## Ba2AuP3 (space group P21/c)
r²SCAN+rVV10 results
stiffness coefficient c46: -4.6 GPa

## barium chromium tungsten oxide (Ba2CrWO6) (space group I4/mmm)
r²SCAN+U results
stiffness coefficient c11: 277 GPa
stiffness coefficient c12: 89.5 GPa
stiffness coefficient c13: 82.6 GPa
stiffness coefficient c33: 143 GPa
stiffness coefficient c44: 63.1 GPa
stiffness coefficient c66: 88.1 GPa

## LaScZn17 (space group R3m)
r²SCAN results
stiffness coefficient c11: 173 GPa
stiffness coefficient c12: 57.8 GPa
stiffness coefficient c13: 46.9 GPa
stiffness coefficient c33: 184 GPa
stiffness coefficient c44: 57.1 GPa
stiffness coefficient c14: -1.6 GPa

## C14H8Mn2N2O10 (space group P2_1/c)
r²SCAN+rVV10 results
stiffness coefficient c11: 20.6 GPa
stiffness coefficient c12: 13.8 GPa
stiffness coefficient c13: 18.5 GPa
stiffness coefficient c22: 27.5 GPa
stiffness coefficient c23: 19.2 GPa
stiffness coefficient c33: 165 GPa

## La2BC (space group C2/m)
r²SCAN+rVV10 results
stiffness coefficient c46: 3.3 GPa

## C18H10BrFNNiS10 (space group P1)
r²SCAN+rVV10 results
stiffness coefficient c44: 11.2 GPa
stiffness coefficient c55: 7.8 GPa
stiffness coefficient c66: 8.7 GPa
stiffness coefficient c14: -0.7 GPa
stiffness coefficient c15: 0.8 GPa
stiffness coefficient c16: -1.2 GPa

## Ag4CoF7 (space group P-1)
r²SCAN+U results
stiffness coefficient c45: -0.5 GPa
stiffness coefficient c46: -0.7 GPa
stiffness coefficient c56: -0.1 GPa

## K2AgC2O6 (space group C2/m)
r²SCAN results
stiffness coefficient c46: -0.4 GPa

## SrIr2P2 (space group C2/c)
r²SCAN results
stiffness coefficient c11: 195 GPa
stiffness coefficient c12: 136 GPa
stiffness coefficient c13: 94.6 GPa
stiffness coefficient c22: 165 GPa
stiffness coefficient c23: 141 GPa
stiffness coefficient c33: 227 GPa

## YMg4Pt5 (space group P4/mmm)
r²SCAN results
stiffness coefficient c11: 133 GPa
stiffness coefficient c12: 129 GPa
stiffness coefficient c13: 103 GPa
stiffness coefficient c33: 218 GPa
stiffness coefficient c44: 57.2 GPa
stiffness coefficient c66: 76.2 GPa

## Sr2PdGa2 (space group C2/m)
r²SCAN results
stiffness coefficient c11: 51.1 GPa
stiffness coefficient c12: 34.6 GPa
stiffness coefficient c13: 28.6 GPa
stiffness coefficient c22: 53.5 GPa
stiffness coefficient c23: 47.4 GPa
stiffness coefficient c33: 71.4 GPa

## La-Ir-Au-Ga compound LaIrAuGa2 (space group P4/nmm)
r²SCAN results
remark: elastically unstable
stiffness coefficient c11: 149 GPa
stiffness coefficient c12: 93.7 GPa
stiffness coefficient c13: 108 GPa
stiffness coefficient c33: 166 GPa
stiffness coefficient c44: 34.1 GPa
stiffness coefficient c66: -1.1 GPa

## Ba6Sn2N (space group P21/c)
r²SCAN results
stiffness coefficient c46: -0.2 GPa

## Zr2P3O12 (space group R-3c)
r²SCAN results
stiffness coefficient c11: 177 GPa
stiffness coefficient c12: 104 GPa
stiffness coefficient c13: 75.5 GPa
stiffness coefficient c33: 73.5 GPa
stiffness coefficient c44: 47.2 GPa
stiffness coefficient c14: -9.5 GPa

## calcium manganese nitride (CaMnN2) (space group Pnma)
r²SCAN results
stiffness coefficient c11: 146 GPa
stiffness coefficient c12: 44.5 GPa
stiffness coefficient c13: 70.0 GPa
stiffness coefficient c22: 207 GPa
stiffness coefficient c23: 49.9 GPa
stiffness coefficient c33: 165 GPa

## strontium zinc bismuth arsenide (Sr2ZnBiAs) (space group P2_1/m)
r²SCAN+rVV10 results
stiffness coefficient c44: 25.1 GPa
stiffness coefficient c55: 10.8 GPa
stiffness coefficient c66: 21.8 GPa
stiffness coefficient c15: 7.2 GPa
stiffness coefficient c25: -1.3 GPa
stiffness coefficient c35: 0.0 GPa